Simulation summary

AgCNH2S2 (I-42d, #122)
functional: r²SCAN shifted to the HSE06 gap
n∞: 2.24
electronic part of the relative permittivity (εel): 5.00
real part of the complex refractive index at 589 nm: 2.36
zero-frequency electronic birefringence Δn(0): 0.125
Δn(589 nm): 0.136
Abbe value: 13

MnY2KO5 (Immm, #71)
functional: r²SCAN+U shifted to the HSE06 gap
n∞: 1.96
electronic part of the relative permittivity (εel): 3.83
real part of the complex refractive index at 589 nm: 2.01
zero-frequency electronic birefringence Δn(0): 0.065
Δn(589 nm): 0.074
direct absorption onset at α = 1 μm⁻¹: 2.61 eV

InIrTiMg (F-43m, #216)
functional: r²SCAN shifted to the HSE06 gap
n∞: 4.36
electronic part of the relative permittivity (εel): 19.0
real part of the complex refractive index at 589 nm: 6.15
direct absorption onset at α = 1 μm⁻¹: 1.68 eV
computed absorption onset relative to the band gap: 0.44 eV
direct absorption onset at α = 10 μm⁻¹: 1.83 eV

LaCrO3 (Pm-3m)
functional: r²SCAN+U shifted to the HSE06 gap
n∞: 2.22
electronic part of the relative permittivity (εel): 4.94
real part of the complex refractive index at 589 nm: 2.28
Abbe value: 31
direct absorption onset at α = 1 μm⁻¹: 4.70 eV
computed absorption onset relative to the band gap: 1.22 eV

Li2S2 (P42/mnm)
functional: r²SCAN shifted to the HSE06 gap
n∞: 1.89
electronic part of the relative permittivity (εel): 3.59
real part of the complex refractive index at 589 nm: 1.95
zero-frequency electronic birefringence Δn(0): 0.144
Δn(589 nm): 0.153
Abbe value: 23

SnMg3Cl8 (R-3m, #166)
functional: r²SCAN+rVV10 shifted to the HSE06 gap
n∞: 1.84
electronic part of the relative permittivity (εel): 3.40
real part of the complex refractive index at 589 nm: 1.89
zero-frequency electronic birefringence Δn(0): 0.067
Δn(589 nm): 0.071
Abbe value: 26

Y2MgMnO6 (P21/c)
functional: r²SCAN+U shifted to the HSE06 gap
n∞: 2.11
electronic part of the relative permittivity (εel): 4.44
real part of the complex refractive index at 589 nm: 2.17
zero-frequency electronic birefringence Δn(0): 0.034
Δn(589 nm): 0.038
Abbe value: 25

CaB4O6F2 (P-1, #2)
functional: r²SCAN shifted to the HSE06 gap
n∞: 1.49
electronic part of the relative permittivity (εel): 2.22
real part of the complex refractive index at 589 nm: 1.50
zero-frequency electronic birefringence Δn(0): 0.076
Δn(589 nm): 0.078
Abbe value: 91